Computed values

amorphous InGaZnO₄ generated with a cooling rate of 3 K/ps, metal atom (of those within 4 Å) whose 1s level changes most at interstitial H (charge +1) by HSE06 on r2SCAN geometries (remark: such values missed their lab check; a learned potential made the glass; most sites include a lasting rearrangement of the glass) → arithmetic mean of the unsigned ⁶⁷Zn quadrupole couplings C_Q (eQV_zz/h) at 7 such zinc sites 26.0 MHz, 7-site minimum of the magnitude of C_Q = eQV_zz/h for Zn-67 where the atom in question is Zn 17.3 MHz, max abs(C_Q) of ⁶⁷Zn over 7 sites where the atom is Zn 44.2 MHz, 1σ spread in the magnitude of C_Q(⁶⁷Zn) across 7 Zn sites 8.8 MHz